## amorphous InGaZnO4 of low density (4.75 g/cm³), O atom (bonded to 1 In, 1 Ga and 2 Zn; 3.76 Å from the defect) at interstitial H (charge -1; as H on metal; nearest metals Ga at 1.6 Å, Ga at 3.3 Å, Zn at 3.5 Å, Zn at 3.5 Å and Ga at 3.6 Å)
r2SCAN results
remark: not checked against measurements; a learned potential made the glass; usually not the lowest form at this charge; includes a lasting rearrangement of the glass; without the cell's charged background, about 0.2 eV higher per unit of positive charge; with the core hole its sign may differ
initial-state O 1s binding energy relative to the average for oxygen in the defect-free film: 0.37 eV
initial-state O 1s core-level binding energy shift relative to the same atom in the defect-free structure: -0.12 eV